Formula; Symmetry; Case; Method; Remark; Result
molybdenite (MoS2); P63/mmc, #194; nitrogen-titanium pair (N(S)–Ti(Mo)), 2H polytype, at the measured lattice, charge -1, Cs symmetry, local vibrational mode: the 2nd highest of 5, mainly a stretch of Ti-N; r2SCAN; -; "KE(defect N)/KE(mode) 0.82; fractional contribution to the mode kinetic energy from a Ti neighbour 1.96 Å away from the N of the defect 0.12; polar angle θ of the displacement relative to c (defect N) 56 °"
pre-reactive complex in the gas-phase reaction of TaCl5 with CH3C(O)OH forming Ta(CH3C(O)O)Cl4 and HCl; -; singlet state; PBE0-D3(BJ)//ωB97X-D3(BJ); not checked against measurements; ΔH(298 K) relative to separated reactants -95.9 kJ/mol
reaction Ti(C6H6)2* → Ti(cyclo[CCHCHCHCHCH])(C6H6)* + H* on Si-terminated C54-TiSi2(111) precovered with 5.5 I per nm²; -; A = 1.82 nm²; RPBE//rev-vdW-DF2; "the barrier may be too low, as DFT didn't follow the whole path; the reactant is unbound in this method, so this means little"; activation energy (Ea) relative to the adsorbed reactant state 1.73 eV
Ga vacancy near the pseudomorphic Al0.25Ga0.75N/GaN(0001) interface; -; 4.2 Å into the Al0.25Ga0.75N from interface 1, the Ga face, (0001), of GaN against Al0.25Ga0.75N; HSE06; "one site in one model; the defect moves or rebonds away from this site; this method missed its lab check"; "+4/+3 trap level above the GaN valence band edge 0.07 eV; +3/0 trap level above the GaN valence band edge 0.81 eV"
O interstitial in amorphous In-Zn-O (In:Zn = 1:2); -; EF = E_CBM, μ = ½E(O2); r2SCAN; "a learned potential made the glass; not checked against measurements, and a related check on crystals missed"; σ(E_f) over sites, q = -2 0.35 eV
β-Ga2O3; C2/m, #12; aluminum-beryllium pair (Al(Ga)–Be(Ga)), charge 0, spin 1/2, on the Ga site with 4 O at a mean 1.84 Å and the Ga site with 6 O at a mean 2.00 Å, about C1 symmetry, nucleus: O with 1 Be at 1.60 Å and 2 Ga at 1.83 to 1.94 Å, 2.7 Å from the atom with the most spin, the lower in isotropic coupling's size of 2 such; r2SCAN on HSE06 geometries; in a test radical the isotropic part was over 25% off the all-electron value; "isotropic ¹⁷O hyperfine constant A_iso -5.21 MHz; ¹⁷O anisotropic HFCC A_aniso (A∥ = A_iso + 2A_aniso) -6.78 MHz"
(101) surface of α-cristobalite SiO2 with 4.9 Q³ silanols/nm²; -; "band of the Si-O stretch of OH bonded to Si (mixed with the motion of the slab's own bonds; bend of OH bonded to Hf and Si; 5 modes per cell) at the reacting site after the step O-H* + Hf(OMe)4 → O-Hf(OMe)3* + MeOH, simulation cell of 1.6 nm²"; r2SCAN+rVV10; "such values missed their lab check in r2SCAN+rVV10; the product may have lower forms"; "harmonic freq. (intensity-weighted avg.) 975 1/cm; ν̃_harm with H replaced by ²H 932 1/cm"
MgO (magnesium oxide); Fm-3m, #225; lithium-hydrogen pair (Li(Mg)–H(i)), Cs geometry, charge q = 0; r2SCAN; -; "bond length r(H–O) in the defect centre 0.974 Å; H···O distance from the defect H atom to the nearest acceptor it points toward 2.025 Å; bond length r(Li–H) in the defect centre 1.736 Å; net μ_spin 0 μ_B"
amorphous InGaO_x (In/Ga = 1/5); -; "Ga atom (bonded to 4 O; 3.58 Å from the defect) at an O vacancy holding two H (charge 0; as two H on metals; the missing O was bonded to 1 In and 2 Ga; nearest metals Ga at 1.6 Å, Ga at 2.1 Å, In at 2.4 Å, Ga at 3.2 Å and Ga at 3.6 Å)"; r2SCAN; "such values missed their lab check; a learned potential made the glass"; "⁷¹Ga quadrupole coupling C_Q (eQV_zz/h) 21.8 MHz; quadrupolar asymmetry 0.48"
(110) CuBr surface; -; reaction Cu* + Br* + PMe3(g) → Cu vacancy + CuBr(PMe3)(g) at a top Cu atom (originally bonded to 3 Br), cell area 1.78 nm²; RPBE//r2SCAN+rVV10; "not checked against measurements; the whole slab distorted, so it may not be the real surface"; energy change of the overall reaction per etched atom -0.54 eV
amorphous InGaO_x (In/Ga = 1/2); -; "O atom (bonded to 1 In and 2 Ga; 3.63 Å from the defect) at an O vacancy holding two H (charge +2; as one H on metal and a hydroxyl; the missing O was bonded to 1 In and 2 Ga; nearest metals Ga at 1.9 Å, In at 2.2 Å, Ga at 2.5 Å, Ga at 2.8 Å and Ga at 3.6 Å)"; HSE06 on r2SCAN geometries; "such values missed their lab check; a learned potential made the glass"; ¹⁷O quadrupole coupling C_Q (eQV_zz/h) 5.89 MHz
CoCp(CO)2 adsorbed on Co/Si-terminated CoSi(100) precovered with 14.1 Si per nm²; -; 1.56 nm² cell; r2SCAN+rVV10//rev-vdW-DF2; "the same calculation in rev-vdW-DF2 missed its lab check on clean surfaces; the surface itself rearranges; the slab's lower magnetic state isn't used"; "chemisorption or physisorption energy (negative if bound) -1.39 eV; weakening of adsorption relative to the clean surface (positive if weaker) 1.11 eV"
wurtzite AlN; -; hafnium-zinc pair (Hf(Al)–Zn(Al)), charge +1, spin 1/2, about Cs symmetry, nucleus: Al with 4 N at 1.87 to 1.90 Å, 1.9 Å from the atom with the most spin, mean of 2 alike; r2SCAN on HSE06 geometries; the isotropic part lacks core polarization; "isotropic hyperfine parameter a for ²⁷Al -21.2 MHz; b(²⁷Al) = (A∥ − A_iso)/2 0.67 MHz"
vacuum-separated ZrO2 (-111) slab containing 6 cation layers and constructed from the monoclinic structure (space group P21/c); -; 2 H2O per side, doping 2 Al_Zr and 1 V_O per 44 Å² cell, dopants in the cation layer under the surface one; r2SCAN on r2SCAN+rVV10 geometries; "not checked against measurements; sensitive to the arrangement of H"; change in vacuum-level offset upon doping (face nearer the dopants minus far face) -0.33 eV
MgAl2O4 spinel; Fd-3m, #227; ruthenium incorporated on the magnesium sublattice; HSE06; -; lowest stable defect charge state -1 e
alpha-Al2O3; R-3c, #167; fluorine-vacancy pair (F(O)–V(O)), μ_tot(q = +3) = 0 μB, μ_tot(q = +2) = 1 μB, q = +3 in a metastable atomic configuration; HISS; "the pair isn't bound at some charges; this method missed its lab check"; "(+2/+3) CTL above the VBM 3.76 eV; (+2/+3) CTL below the CBM 5.69 eV"
inward diffusion of F at the Si-terminated tetragonal MoSi2(112) surface; -; the most weakly bound atom of an adsorbed layer of 4.8 F atoms/nm² (4 per cell), with the others left on the surface, from its most stable site on the surface to that up to 2.15 Å deep; BEEF-vdW on rescaled rev-vdW-DF2 geometries; "not checked against measurements; the highest saddle may be that of a move along the surface; the saddle leads to a state with a displaced host atom"; overall ΔE‡ (no ZPE correction) 4.84 eV
amorphous InGaZnO_x (In/Ga/Zn molar ratio 2/3/1); -; "O atom (bonded to 1 In and 2 Ga; 2.60 Å from the defect) at interstitial H (charge -1; as a hydroxyl; nearest metals Ga at 2.1 Å, Ga at 2.3 Å, In at 2.4 Å, Zn at 2.7 Å and Zn at 3.2 Å)"; LAK on r2SCAN geometries; "such values missed their lab check; a learned potential made the glass; the structure isn't a minimum in HSE06; metals trap two of the electrons, and in HSE06 such forms are almost never as stable as charge +1"; ¹⁷O quadrupole coupling C_Q (eQV_zz/h) 4.77 MHz
distorted form of the adsorbate-free c-TaN(100) surface; -; "surface Ta atom (bonded to 5 N, and to Cl and Ta of the adsorbate; 0.5 Å below the adsorbate-free surface's top heavy atom; one of 2 alike) beside intact adsorbed TaCl5, surface concentration Γ = 0.65 nm⁻²"; r2SCAN on r2SCAN+rVV10 geometries; "the thin slab distorts; the surface is metastable, as it has a lower form"; "Bader atomic charge q(Ta) in the electronic ground state 1.80 e; net Bader charge of the core-ionized tantalum atom, core-hole charge included 1.32 e"
single Al atom adsorbed on Mg(0001); -; -; transition-state theory on RPBE with r2SCAN+rVV10's prefactor; "the same calculation in r2SCAN+rVV10 missed its lab check on barriers; only a scale, as the barrier is under 3 kT"; "adatom hop rate per path along the easy diffusion direction at 25 °C 1.7e+12 s⁻¹; adatom hop rate per path along the easy diffusion direction at 100 °C 1.8e+12 s⁻¹; adatom hop rate per path along the easy diffusion direction at 250 °C 2e+12 s⁻¹; adatom hop rate per path along the easy diffusion direction at 400 °C 2e+12 s⁻¹"
Ir(111)-(2×2) with 0.25 ML of O in fcc sites; -; "surface Ir atom (bonded to 9 Ir, and to Cl of the adsorbate; 1.2 Å below the adsorbate-free surface's top heavy atom; one of 3 alike) beside reacted SnCl4 (split into ClSn (on Ir) and 3 × Cl (on Ir)), surface concentration Γ = 0.98 nm⁻²"; r2SCAN ΔSCF on r2SCAN+rVV10 geometries; "its lab check passed, but had no case like this; other products may be lower"; "EB(Ir 4f7/2) (EF = 0, calibrated to one experimental line) 60.50 eV; Ir 4f7/2 binding energy shift relative to the substrate peak -0.31 eV; Ir 4f7/2 BE shift from the substrate line (initial-state part only) -0.39 eV; final-state (screening) contribution to the Ir 4f7/2 binding energy shift from the substrate line 0.08 eV"
MoC (molybdenum carbide); P-6m2, #187; rhodium incorporated on the carbon sublattice; RPBE on r2SCAN geometries; not checked against measurements; solution energy of Rh relative to bulk Rh and diamond 6.19 eV
amorphous In-Zn oxide (In:Zn = 1:1); -; "O atom (bonded to 1 In and 3 Zn; 3.32 Å from the defect) at interstitial H (charge +1; as a hydroxyl; nearest metals In at 2.4 Å, Zn at 2.4 Å, In at 2.7 Å, Zn at 2.7 Å and In at 2.7 Å)"; LAK on r2SCAN geometries; "such values missed their lab check; a learned potential made the glass"; ¹⁷O quadrupole coupling C_Q (eQV_zz/h) 1.99 MHz
amorphous InZnO_x (In/Zn = 5/1); -; Zn atom (bonded to 5 O at 1.98 to 2.36 Å), defect-free, melt-quenched sample 6; LAK on r2SCAN geometries; "such values missed their lab check; a learned potential made the glass"; ⁶⁷Zn NQCC (C_Q) -25.0 MHz